Simulation summary

[LAK on r²SCAN geometries] non-crystalline InGaZnO4 formed by cooling at 270 kelvin per picosecond, O atom (bonded to 4 Zn at 1.91 to 2.08 Å), no defects, quench #2 (remark: such values missed their lab check; a learned potential made the glass): ¹⁷O quadrupole coupling C_Q (eQV_zz/h) = 2.74 MHz